Task: estimate the a collision-limit estimate on PBE0-D3(BJ) result for the gas-phase reaction BMe2(CF3) → BMe2 + CF3 (remark: not checked against measurements).
Answer: upper-bound log10 k(p→∞) at 200 °C, with k in s⁻¹ -27.4, upper-bound log10 k(p→∞) at 300 °C, with k in s⁻¹ -19.3 and upper-bound log10 k(p→∞) at 400 °C, with k in s⁻¹ -13.6

Q: What does a collision-limit estimate on ωB97M(2)//PBE0-D3(BJ) give for the gas-phase reaction Cr(iPr-fmd)3 → Cr(iPr-fmd)2 + iPr-fmd (iPr-fmd: N,N'-diisopropylformamidinato) (remark: not checked against measurements)?
A: The upper-bound log10 k(p→∞) at 200 °C, with k in s⁻¹ is -10.7, the upper-bound log10 k(p→∞) at 300 °C, with k in s⁻¹ is -4.9 and the upper-bound log10 k(p→∞) at 400 °C, with k in s⁻¹ is -0.9.